Calculated properties

Q: What does DFT-r2SCAN give for PaAl₂ [P6₃/mmc] (remark: the magnetic order is undecided)?
A: The largest atomic moment is 0.53 μB, the magnetisation is 0.15 T, the size of the spin polarisation at Fermi level is 20 % and the lead of parallel spins over the best other order is 2 meV per magnetic atom.

Q: What does r2SCAN+rVV10 give for Rb₂TlTaS₄ [Ama2]?
A: The net moment is 0.0 μB per atom.